DFT results

[rev-vdW-DF2] monolayer H-MoTe₂ on a polar CuGaP₂Se₆ monolayer, √3×√3 on 1×1 cells, rotated by 30°, the polar layer strained to fit, the polar layer's dipole away from H-MoTe2, which lies on its side without the Cu (remark: not checked against measurements; the polarity is only the starting one, as the polar layer doesn't keep both): valence band offset (H-MoTe2's edge minus the polar layer's) = -0.058 eV, valence band edge of H-MoTe2 relative to the vacuum below the polar layer = -5.059 eV, conduction band offset (H-MoTe2's edge minus the polar layer's) = 0.463 eV, conduction band edge of H-MoTe2 relative to the vacuum below the polar layer = -3.900 eV
[rev-vdW-DF2] ML SnSe₂/ML Al₂Se₃ vdW heterostructure (Al₂Se₃ in the polar α-In₂Se₃ phase), 1×1-on-1×1 interface, polar layer strained to the common lattice, its dipole oriented away from the SnSe₂ adjoining its hexacoordinate side (remark: not checked against measurements): valence band offset (SnSe₂ VBM minus polar-layer VBM) = 0.700 eV, E_V − E_vac for SnSe₂ (E_vac taken beneath the polar layer) = -4.399 eV, conduction band offset ΔE_c (SnSe₂ minus polar layer) = -0.169 eV, conduction-band minimum (CBM) energy of SnSe₂, with the vacuum level below the polar layer set to zero = -3.672 eV
[rev-vdW-DF2] monolayer HfSe2 on a polar monolayer of α-In2Se3-type Al2Se3, 1×1 on 1×1 cells, the polar layer strained to fit, the polar layer's dipole towards HfSe2, which lies on its fourfold side (remark: not checked against measurements; rough, as the gap is nearly or fully closed): valence band offset (HfSe₂ VBM minus polar-layer VBM) = -0.492 eV, E_V − E_vac for HfSe₂ (E_vac taken beneath the polar layer) = -7.053 eV, conduction band offset ΔE_c (HfSe₂ minus polar layer) = -1.624 eV, conduction-band minimum (CBM) energy of HfSe₂, with the vacuum level below the polar layer set to zero = -6.558 eV